Relaxed structures from a DFT study of these cases:
- B on Si's site with added H near the interface of SiO2 on Si(001)
- B on Si's site near the interface of SiO2 on Si(001)

They can include metastable forms and reference structures, such as a clean host or a free molecule. Learned potentials proposed many of the starting structures, and made any amorphous part.

A periodic cell (BH7O86Si165, charge -1, net moment 1 μB), relaxed in r2SCAN:
259
Lattice="12.1738 0 0 0 12.1738 0 -0.3008 0.1299 29.8115" pbc="T T T"
O 5.981 6.074 0.089
Si 9.355 11.249 0.119
O 3.809 1.397 0.193
Si 2.46 8.953 0.403
Si 2.261 0.928 0.54
O 10.412 10.083 0.469
Si 4.496 5.556 0.638
Si 11.729 7.68 0.617
Si 7.111 10.572 0.627
Si 5.286 1.928 0.687
Si 11.905 3.908 0.72
Si 7.465 6.618 0.672
Si 9.558 3.286 0.881
O 9.889 0.305 1.009
Si 2.319 10.987 1.673
Si 3.518 7.343 1.815
Si 6.109 0.088 1.916
Si 1.117 2.441 1.941
Si 7.201 8.594 1.923
Si 10.908 9.429 1.916
Si 8.417 4.967 2.029
Si 12.104 5.871 1.964
Si 4.824 3.74 2.064
Si 9.662 1.403 2.21
Si 4.168 11.568 3.136
Si 1.759 6.648 3.245
Si 5.323 8.015 3.229
Si 0.508 10.424 3.153
Si 2.918 3.148 3.304
Si 9.037 9.099 3.321
Si 7.803 0.698 3.421
Si 11.58 1.794 3.44
Si 6.644 4.293 3.402
Si 10.253 5.561 3.373
Si 1.119 8.557 4.531
Si 3.54 1.229 4.55
Si 5.99 6.188 4.63
Si 4.747 9.811 4.618
Si 10.88 3.688 4.683
Si 2.36 4.926 4.711
Si 9.65 7.35 4.747
Si 8.436 10.97 4.656
Si 12.119 12.118 4.712
Si 7.205 2.491 4.777
Si 1.774 0.62 6.006
Si 5.327 1.846 6.003
Si 0.52 4.315 6.042
Si 4.196 5.541 6.025
Si 7.798 6.74 6.045
Si 11.518 7.983 6.009
Si 2.923 9.166 5.963
Si 6.588 10.377 5.997
Si 10.252 11.569 6.037
Si 9.065 3.082 6.065
Si 5.979 0.035 7.357
Si 9.66 1.242 7.389
Si 1.141 2.462 7.359
Si 4.77 3.688 7.36
Si 8.429 4.909 7.399
Si 12.094 6.147 7.379
Si 3.557 7.363 7.362
Si 7.199 8.566 7.387
Si 10.872 9.769 7.406
Si 2.352 10.979 7.365
Si 7.806 0.651 8.72
Si 11.489 1.867 8.733
Si 2.956 3.091 8.727
Si 6.595 4.277 8.733
Si 10.265 5.528 8.739
Si 1.742 6.737 8.735
Si 5.38 7.952 8.743
Si 0.523 10.412 8.745
Si 4.166 11.601 8.727
Si 9.032 9.148 8.751
Si -0.079 0.07 10.115
Si 3.558 1.267 10.092
Si 7.203 2.467 10.107
Si 10.889 3.698 10.097
Si 2.356 4.905 10.101
Si 5.981 6.101 10.097
Si 9.631 7.314 10.121
Si 1.114 8.565 10.075
Si 4.788 9.793 10.082
Si 8.423 11.002 10.07
Si 9.045 3.092 11.436
Si 11.476 7.93 11.444
Si 2.949 9.184 11.397
Si 6.605 10.418 11.44
Si 10.242 11.614 11.425
Si 1.739 0.703 11.483
Si 5.37 1.868 11.472
Si 0.555 4.275 11.473
Si 4.168 5.508 11.482
Si 7.794 6.692 11.479
Si 2.339 10.999 12.739
Si 6.004 0.057 12.836
Si 9.643 1.27 12.784
Si -0.022 6.111 12.798
Si 3.574 7.393 12.767
Si 7.187 8.573 12.762
Si 10.83 9.77 12.754
Si 1.15 2.498 12.932
Si 4.744 3.673 12.865
Si 8.415 4.859 12.863
Si 10.323 5.499 14.122
Si 5.368 8.027 14.138
Si 8.992 9.187 14.109
Si 0.507 10.365 14.05
Si 4.136 11.581 14.124
Si 7.84 0.726 14.194
Si 11.428 1.835 14.2
Si 6.554 4.234 14.249
Si 1.811 6.761 14.157
Si 2.986 3.083 14.367
Si 6.039 6.216 15.425
Si 9.729 7.365 15.389
Si 10.641 3.626 15.507
Si 1.137 8.597 15.46
Si 8.41 11.033 15.475
Si -0.138 12.113 15.458
Si 3.561 1.123 15.622
Si 2.591 5.089 15.634
Si 4.768 9.818 15.556
Si 7.049 2.373 15.738
H 11.655 3.808 16.57
Si 7.962 6.604 16.644
O 1.339 5.085 16.708
Si 11.385 8.289 16.748
Si 1.749 0.172 16.8
Si 2.825 9.436 16.843
Si 6.456 10.927 16.774
Si 10.335 11.231 16.807
Si 8.721 3.541 16.87
Si 5.501 1.013 16.993
Si 4.434 5.665 17.002
O 8.207 5.075 17.183
O 10.822 9.73 17.301
O 2.289 10.896 17.385
H 4.885 4.432 17.721
B 0.927 4.699 17.936
O 7.823 7.65 17.89
H 10.108 12.047 18.028
O 1.239 1.003 18.113
O 11.733 7.405 18.059
O 3.082 8.478 18.172
O 6.903 10.188 18.191
O 9.164 3.067 18.382
O 1.437 3.593 18.53
Si 4.172 7.362 18.657
Si 11.865 5.989 18.833
Si 7.046 8.704 18.823
O 10.347 5.422 18.987
O 5.546 8.142 19.039
Si 4.709 1.249 19.242
Si 1.691 2.137 19.162
O 3.279 2.022 19.422
Si 9.643 4.086 19.557
O 4.503 11.916 19.858
O 3.717 6.73 20.115
O 5.739 2.076 20.185
O 7.887 8.81 20.2
O 0.373 6.31 20.255
O 10.759 3.314 20.41
O 8.398 4.571 20.447
O 0.816 1.915 20.509
H 2.19 11.065 20.512
O 6.063 5.699 20.775
Si 3.518 11.354 21.045
H 2.371 7.971 21.123
O 8.687 11.156 21.106
O 10.632 0.811 21.201
O 8.083 1.52 21.159
Si 11.547 2.159 21.191
Si 4.695 6.334 21.37
Si 6.603 2.03 21.547
Si 7.266 4.916 21.517
Si 8.109 9.705 21.527
Si 9.135 0.413 21.684
Si 0.497 6.953 21.709
O 4.137 10.011 21.697
O 1.701 8.024 21.812
O 6.709 3.529 22.148
O 11.289 7.695 22.078
O 3.409 0.311 22.204
O 5.07 7.651 22.22
O 3.977 5.213 22.287
O 6.682 9.816 22.265
O 9.165 9.081 22.561
Si 5.218 9.218 22.584
O 5.903 1.077 22.667
O 11.761 2.685 22.705
O 0.709 5.694 22.703
O 7.778 5.859 22.735
Si 4.367 1.123 23.213
O 3.9 2.664 23.157
O 9.966 4.602 23.203
Si 10.364 8.268 23.25
O 9.028 0.433 23.301
Si 3.855 4.215 23.559
Si 10.977 3.518 23.847
Si 8.936 5.671 23.851
O 9.707 7.062 24.121
Si 1.05 5.286 24.213
O 11.275 9.167 24.249
O 4.995 9.419 24.184
O 2.429 4.47 24.263
O 11.315 0.254 24.462
Si 9.848 0.914 24.597
O 4.261 0.454 24.692
O 10.049 2.513 24.703
O 5.016 4.514 24.657
O -0.116 4.296 24.769
O 1.708 11.996 24.969
O 1.144 6.633 25.082
O 4.799 7.052 25.12
O 8.349 5.118 25.243
Si 5.438 8.5 25.447
O 7.065 8.486 25.602
Si 0.231 12.168 25.612
Si 4.92 5.616 25.841
Si 3.098 12.281 25.767
O 9.087 0.444 25.916
Si 11.179 9.391 25.859
O 9.587 9.434 26.122
O -0.242 10.767 26.313
Si 1.119 7.379 26.511
O 2.263 8.525 26.505
O 0.32 1.334 26.559
Si 8.064 9.267 26.624
O 2.915 1.402 26.732
Si 7.727 5.077 26.729
O 3.638 5.263 26.738
O 6.249 5.729 26.742
O 11.867 8.147 26.653
O 3.322 11.008 26.731
O 7.445 10.756 26.797
O 4.822 8.972 26.873
O 7.452 3.552 27.167
Si 8.27 12.094 27.185
Si 3.33 9.481 27.258
Si 1.561 1.936 27.459
O 1.744 3.557 27.61
O 1.38 6.224 27.637
O 7.255 1.037 27.738
O 8.711 5.89 27.731
Si 2.471 5.013 27.819
O 8.148 8.477 28.028
Si 7.273 2.517 28.39
O 9.308 11.724 28.363
Si 8.73 7.154 28.786
O 3.026 9.385 28.843
O 1.267 1.212 28.877
H -0.171 4.273 29.12
O 5.879 2.616 29.221
H 6.036 10.495 29.184
O 8.551 2.793 29.331
O 3.183 5.144 29.264
O 10.266 7.426 29.296
O 0.666 8.465 29.79

A periodic cell (BH7O86Si165, charge -1, net moment 1 μB), relaxed in r2SCAN:
259
Lattice="12.1738 0 0 0 12.1738 0 -0.3008 0.1299 29.8115" pbc="T T T"
O 5.978 6.081 0.085
Si 9.364 11.249 0.12
O 3.811 1.395 0.195
Si 2.461 8.952 0.405
Si 2.264 0.926 0.543
O 10.42 10.086 0.48
Si 4.491 5.561 0.63
Si 11.733 7.679 0.627
Si 7.117 10.576 0.629
Si 5.29 1.927 0.687
Si 11.91 3.912 0.725
Si 7.463 6.628 0.667
Si 9.561 3.29 0.882
O 9.891 0.311 1.005
Si 2.323 10.986 1.679
Si 3.521 7.345 1.82
Si 6.113 0.09 1.92
Si 1.121 2.442 1.944
Si 7.204 8.598 1.927
Si 10.914 9.429 1.926
Si 8.419 4.975 2.026
Si 12.109 5.871 1.974
Si 4.827 3.745 2.058
Si 9.666 1.405 2.21
Si 4.173 11.57 3.142
Si 5.326 8.02 3.235
Si 0.515 10.425 3.162
Si 2.923 3.152 3.305
Si 1.764 6.651 3.253
Si 9.04 9.102 3.327
Si 7.808 0.701 3.424
Si 11.584 1.796 3.443
Si 6.646 4.299 3.399
Si 10.253 5.564 3.378
Si 1.126 8.559 4.542
Si 3.545 1.234 4.556
Si 5.995 6.192 4.635
Si 4.752 9.814 4.627
Si 10.882 3.691 4.687
Si 2.367 4.928 4.717
Si 8.44 10.975 4.662
Si 12.123 12.122 4.718
Si 7.208 2.498 4.777
Si 9.654 7.353 4.753
Si 1.778 0.626 6.012
Si 5.334 1.853 6.009
Si 0.524 4.319 6.046
Si 4.202 5.545 6.032
Si 11.521 7.986 6.017
Si 2.931 9.169 5.975
Si 6.593 10.383 6.007
Si 10.256 11.574 6.044
Si 9.067 3.087 6.07
Si 7.802 6.745 6.054
Si 5.985 0.044 7.364
Si 9.663 1.248 7.396
Si 1.145 2.469 7.366
Si 4.777 3.695 7.369
Si 8.433 4.913 7.407
Si -0.075 6.151 7.386
Si 3.568 7.366 7.375
Si 7.205 8.572 7.398
Si 10.875 9.773 7.416
Si 2.356 10.985 7.373
Si 7.811 0.66 8.732
Si 11.491 1.876 8.739
Si 2.961 3.099 8.733
Si 6.603 4.284 8.747
Si 10.27 5.534 8.748
Si 1.748 6.743 8.743
Si 4.171 11.609 8.733
Si 5.393 7.953 8.761
Si 9.036 9.156 8.766
Si 0.527 10.419 8.753
Si -0.076 0.08 10.121
Si 3.564 1.277 10.099
Si 7.211 2.476 10.122
Si 10.892 3.706 10.109
Si 2.362 4.912 10.11
Si 6 6.103 10.124
Si 9.634 7.318 10.133
Si 1.117 8.571 10.083
Si 4.794 9.801 10.088
Si 8.428 11.014 10.085
Si 2.952 9.195 11.401
Si 10.249 11.633 11.439
Si 1.743 0.716 11.486
Si 5.376 1.875 11.483
Si 9.051 3.103 11.458
Si 0.558 4.287 11.482
Si 4.173 5.515 11.492
Si 7.819 6.686 11.518
Si 11.477 7.939 11.451
Si 6.607 10.422 11.45
Si 2.343 11.014 12.74
Si 6.009 0.063 12.847
Si 9.651 1.288 12.81
Si -0.027 6.121 12.808
Si 3.576 7.405 12.771
Si 7.189 8.577 12.774
Si 10.832 9.782 12.757
Si 1.146 2.506 12.94
Si 4.749 3.68 12.874
Si 8.45 4.849 12.923
Si 0.508 10.388 14.046
Si 5.367 8.031 14.148
Si 8.992 9.203 14.112
Si 4.134 11.597 14.13
Si 7.846 0.732 14.208
Si 11.433 1.861 14.234
Si 10.379 5.48 14.201
Si 1.799 6.792 14.15
Si 6.55 4.245 14.268
Si 2.982 3.092 14.365
Si 9.716 7.376 15.387
Si 6.002 6.218 15.454
Si 1.132 8.622 15.451
Si 8.415 11.039 15.494
Si -0.137 12.121 15.467
Si 3.561 1.141 15.632
Si 2.564 5.107 15.597
Si 4.766 9.829 15.557
Si 7.063 2.389 15.742
Si 10.749 3.62 15.66
H 1.386 5.03 16.508
Si 7.943 6.622 16.645
Si 11.38 8.294 16.73
Si 1.751 0.173 16.806
Si 2.825 9.438 16.842
Si 6.448 10.943 16.778
Si 10.346 11.228 16.826
Si 8.728 3.563 16.895
O 11.878 3.594 16.879
Si 5.505 1.034 16.998
Si 4.367 5.666 17.016
O 8.194 5.094 17.179
O 10.835 9.725 17.324
O 2.298 10.898 17.38
H 4.8 4.42 17.718
B 0.388 4.269 17.858
O 7.823 7.68 17.882
O 11.77 7.351 17.99
H 10.122 12.043 18.048
O 1.242 0.967 18.137
O 3.071 8.485 18.175
O 6.875 10.205 18.201
O 9.124 3.097 18.419
O 1.351 3.601 18.571
Si 4.153 7.364 18.662
Si 11.817 5.925 18.754
Si 7.029 8.717 18.819
O 10.263 5.49 19.038
O 5.537 8.132 19.024
Si 4.688 1.277 19.237
Si 1.668 2.132 19.16
O 3.264 2.066 19.393
Si 9.616 4.115 19.591
O 4.473 11.944 19.849
O 3.711 6.739 20.125
O 5.714 2.098 20.189
O 0.411 6.205 20.15
O 7.863 8.824 20.197
O 10.78 3.343 20.387
O 0.809 1.895 20.518
O 8.381 4.55 20.51
H 2.193 11.024 20.521
O 6.051 5.699 20.787
H 2.375 7.894 21.027
Si 3.516 11.354 21.044
O 8.665 11.169 21.118
O 10.602 0.834 21.18
O 8.057 1.533 21.158
Si 11.536 2.168 21.178
Si 4.686 6.339 21.38
Si 8.119 9.703 21.528
Si 6.577 2.033 21.551
Si 7.234 4.91 21.554
Si 0.505 6.881 21.601
Si 9.115 0.431 21.683
O 1.671 7.997 21.676
O 4.188 10.034 21.693
O 11.293 7.605 22.008
O 3.383 0.307 22.205
O 6.668 3.523 22.178
O 5.063 7.655 22.228
O 3.97 5.216 22.295
O 6.718 9.783 22.319
O 9.222 9.068 22.502
O 0.757 5.656 22.634
Si 5.233 9.218 22.599
O 5.884 1.057 22.654
O 11.744 2.684 22.696
O 7.738 5.854 22.773
Si 4.352 1.113 23.209
O 3.896 2.657 23.154
O 9.939 4.588 23.186
Si 10.401 8.226 23.187
O 9.024 0.464 23.3
Si 3.856 4.208 23.559
Si 10.969 3.526 23.836
Si 8.931 5.666 23.852
O 9.72 7.052 24.084
Si 1.062 5.29 24.165
O 11.315 9.123 24.189
O 4.984 9.414 24.196
O 2.431 4.459 24.266
O 11.319 0.26 24.445
Si 9.856 0.926 24.596
O 4.261 0.444 24.689
O 10.064 2.523 24.72
O -0.123 4.328 24.733
O 5.022 4.504 24.652
O 1.16 6.648 25.019
O 1.712 11.992 24.953
O 4.797 7.042 25.128
O 8.38 5.122 25.261
Si 5.435 8.49 25.453
O 7.063 8.476 25.596
Si 0.233 12.155 25.593
Si 4.929 5.602 25.841
Si 11.189 9.363 25.797
Si 3.097 12.269 25.761
O 9.105 0.447 25.918
O 9.594 9.415 26.05
O -0.24 10.74 26.264
Si 1.124 7.364 26.465
O 2.267 8.511 26.494
O 0.322 1.308 26.559
O 11.868 8.124 26.608
Si 8.084 9.258 26.594
O 2.916 1.386 26.733
Si 7.739 5.068 26.737
O 3.655 5.233 26.741
O 6.261 5.72 26.737
O 3.317 10.993 26.722
O 7.47 10.747 26.781
O 4.823 8.961 26.881
O 7.459 3.54 27.164
Si 8.286 12.086 27.182
Si 3.327 9.468 27.254
Si 1.561 1.917 27.459
O 1.747 3.539 27.612
O 1.376 6.199 27.582
O 7.27 1.025 27.742
Si 2.47 4.999 27.805
O 8.715 5.874 27.752
O 8.188 8.475 28
Si 7.281 2.508 28.39
O 9.321 11.712 28.362
Si 8.738 7.155 28.785
O 3.019 9.379 28.839
O 1.268 1.199 28.881
H -0.164 4.282 29.126
O 5.884 2.605 29.218
H 6.045 10.496 29.185
O 8.555 2.794 29.334
O 3.166 5.162 29.258
O 10.271 7.421 29.308
O 0.667 8.461 29.797

A periodic cell (BH7O86Si165, charge -2), relaxed in r2SCAN:
259
Lattice="12.1738 0 0 0 12.1738 0 -0.3008 0.1299 29.8115" pbc="T T T"
O 5.977 6.071 0.077
Si 9.35 11.246 0.123
O 3.802 1.396 0.178
Si 2.451 8.948 0.403
Si 2.256 0.926 0.542
O 10.406 10.077 0.464
Si 4.495 5.556 0.639
Si 11.727 7.676 0.613
Si 7.106 10.572 0.628
Si 5.278 1.926 0.683
Si 11.899 3.902 0.719
Si 7.459 6.613 0.674
Si 9.551 3.283 0.874
O 9.891 0.305 1.001
Si 2.313 10.984 1.67
Si 3.514 7.341 1.814
Si 6.103 0.089 1.916
Si 1.116 2.439 1.941
Si 7.196 8.592 1.919
Si 10.905 9.423 1.914
Si 8.414 4.962 2.029
Si 12.104 5.867 1.957
Si 4.821 3.738 2.06
Si 9.659 1.403 2.204
Si 0.503 10.421 3.148
Si 4.161 11.566 3.134
Si 1.753 6.647 3.24
Si 5.319 8.013 3.227
Si 2.916 3.145 3.301
Si 9.033 9.096 3.316
Si 7.802 0.698 3.417
Si 11.576 1.794 3.437
Si 6.64 4.292 3.401
Si 10.252 5.557 3.369
Si 1.117 8.555 4.529
Si 3.538 1.227 4.55
Si 5.988 6.188 4.631
Si 4.745 9.809 4.618
Si 10.881 3.686 4.681
Si 2.358 4.925 4.708
Si 9.648 7.347 4.742
Si 8.432 10.969 4.652
Si 12.117 12.117 4.708
Si 7.204 2.489 4.777
Si 1.772 0.619 6.005
Si 5.327 1.841 6.004
Si 0.522 4.313 6.043
Si 4.194 5.539 6.024
Si 7.797 6.737 6.045
Si 11.516 7.981 6.007
Si 2.922 9.163 5.963
Si 6.586 10.374 5.997
Si 10.25 11.567 6.034
Si 9.065 3.081 6.063
Si 5.982 0.032 7.356
Si 9.66 1.24 7.386
Si 1.142 2.46 7.358
Si 4.77 3.686 7.356
Si 8.43 4.907 7.399
Si 12.095 6.147 7.376
Si 3.558 7.362 7.359
Si 7.199 8.565 7.384
Si 10.872 9.767 7.405
Si 2.353 10.977 7.36
Si 7.808 0.648 8.721
Si 11.489 1.865 8.732
Si 2.957 3.088 8.726
Si 6.596 4.274 8.732
Si 10.268 5.524 8.737
Si 1.742 6.737 8.732
Si 5.382 7.948 8.741
Si 0.525 10.411 8.741
Si 4.166 11.6 8.723
Si 9.032 9.146 8.751
Si -0.076 0.068 10.115
Si 3.561 1.266 10.094
Si 7.206 2.465 10.108
Si 10.891 3.697 10.097
Si 2.358 4.905 10.101
Si 5.984 6.099 10.099
Si 9.633 7.311 10.118
Si 1.115 8.565 10.075
Si 4.79 9.791 10.081
Si 8.427 11.001 10.071
Si 9.048 3.089 11.436
Si 11.477 7.928 11.441
Si 2.951 9.182 11.399
Si 6.607 10.416 11.438
Si 10.248 11.611 11.425
Si 1.744 0.701 11.483
Si 5.373 1.866 11.473
Si 0.557 4.272 11.471
Si 4.169 5.506 11.483
Si 7.797 6.688 11.478
Si 2.344 10.998 12.74
Si 6.01 0.056 12.835
Si 9.65 1.268 12.784
Si -0.019 6.11 12.794
Si 3.578 7.391 12.769
Si 7.19 8.571 12.759
Si 10.835 9.766 12.755
Si 1.154 2.497 12.93
Si 4.747 3.671 12.862
Si 8.421 4.856 12.864
Si 10.33 5.496 14.125
Si 5.375 8.025 14.14
Si 8.993 9.184 14.112
Si 0.512 10.362 14.052
Si 4.142 11.58 14.124
Si 7.846 0.722 14.197
Si 11.436 1.832 14.203
Si 6.558 4.23 14.248
Si 1.814 6.756 14.156
Si 2.99 3.078 14.367
Si 6.05 6.214 15.423
Si 9.736 7.363 15.391
Si 10.648 3.623 15.509
Si 1.145 8.595 15.461
Si 8.416 11.03 15.478
Si -0.135 12.108 15.46
Si 3.565 1.123 15.625
Si 2.599 5.084 15.631
Si 4.775 9.817 15.559
Si 7.057 2.369 15.738
H 11.653 3.802 16.584
Si 7.97 6.597 16.644
O 1.354 5.076 16.716
Si 11.393 8.289 16.745
Si 1.754 0.166 16.799
Si 2.833 9.436 16.841
Si 6.463 10.926 16.775
Si 10.341 11.225 16.807
Si 8.727 3.54 16.867
Si 5.51 1.009 16.991
Si 4.444 5.662 16.997
O 8.215 5.072 17.2
O 10.831 9.726 17.313
O 2.295 10.893 17.394
H 4.9 4.44 17.732
B 0.929 4.692 17.937
O 7.827 7.641 17.896
H 10.112 12.037 18.032
O 1.24 0.993 18.118
O 11.739 7.403 18.059
O 3.088 8.479 18.176
O 6.907 10.183 18.196
O 9.176 3.063 18.382
O 1.429 3.586 18.545
Si 4.176 7.358 18.649
Si 11.871 5.988 18.83
Si 7.048 8.697 18.82
O 10.354 5.423 19.003
O 5.55 8.134 19.048
Si 4.712 1.249 19.234
Si 1.69 2.127 19.163
O 3.277 2.013 19.431
Si 9.648 4.083 19.555
O 4.515 11.916 19.862
O 3.718 6.724 20.111
O 5.735 2.079 20.188
O 7.888 8.801 20.202
O 0.385 6.312 20.252
O 10.758 3.309 20.418
O 8.4 4.562 20.448
O 0.816 1.904 20.514
H 2.197 11.065 20.502
O 6.063 5.692 20.776
Si 3.524 11.353 21.038
H 2.373 7.963 21.125
O 8.687 11.149 21.11
O 10.63 0.805 21.205
O 8.079 1.512 21.159
Si 11.547 2.152 21.191
Si 4.694 6.33 21.363
Si 6.601 2.027 21.545
Si 7.268 4.91 21.515
Si 8.109 9.697 21.525
Si 9.132 0.408 21.684
Si 0.501 6.945 21.708
O 4.139 10.007 21.692
O 1.716 8.004 21.828
O 11.296 7.696 22.076
O 3.407 0.303 22.204
O 6.713 3.524 22.152
O 5.07 7.645 22.217
O 3.975 5.209 22.283
O 6.683 9.81 22.266
O 9.165 9.073 22.561
Si 5.217 9.212 22.579
O 5.901 1.075 22.667
O 11.761 2.676 22.709
O 0.697 5.683 22.702
O 7.781 5.855 22.732
Si 4.364 1.118 23.21
O 3.896 2.66 23.154
O 9.965 4.593 23.204
Si 10.367 8.263 23.247
O 9.024 0.43 23.301
Si 3.852 4.212 23.554
Si 10.976 3.51 23.848
Si 8.937 5.665 23.851
O 9.713 7.054 24.117
Si 1.046 5.28 24.212
O 11.275 9.165 24.247
O 4.99 9.415 24.179
O 2.426 4.466 24.257
O 11.313 0.248 24.46
Si 9.846 0.907 24.598
O 4.258 0.45 24.69
O 10.047 2.506 24.705
O 5.012 4.51 24.652
O -0.118 4.288 24.771
O 1.705 11.99 24.966
O 1.138 6.63 25.077
O 4.794 7.049 25.113
O 8.347 5.115 25.241
Si 5.434 8.496 25.443
O 7.061 8.483 25.594
Si 0.229 12.165 25.611
Si 4.916 5.613 25.837
Si 3.095 12.276 25.765
O 9.087 0.434 25.915
Si 11.175 9.387 25.859
O 9.583 9.427 26.117
O -0.246 10.763 26.312
Si 1.117 7.375 26.508
O 2.261 8.52 26.497
O 0.319 1.332 26.553
O 11.865 8.143 26.648
Si 8.06 9.26 26.622
O 2.912 1.397 26.729
Si 7.722 5.074 26.728
O 3.632 5.26 26.729
O 6.245 5.73 26.734
O 3.32 11 26.724
O 7.441 10.75 26.79
O 4.819 8.966 26.868
O 7.439 3.548 27.157
Si 8.264 12.088 27.185
Si 3.326 9.474 27.257
Si 1.559 1.931 27.461
O 1.745 3.553 27.602
O 1.376 6.218 27.629
O 7.248 1.035 27.723
O 8.707 5.885 27.728
Si 2.469 5.009 27.818
O 8.141 8.467 28.02
Si 7.263 2.513 28.383
O 9.301 11.718 28.361
Si 8.726 7.147 28.789
O 3.02 9.378 28.838
O 1.261 1.205 28.874
H -0.177 4.263 29.118
O 5.866 2.609 29.207
H 6.04 10.502 29.178
O 8.541 2.791 29.319
O 3.184 5.145 29.257
O 10.265 7.425 29.285
O 0.661 8.46 29.773
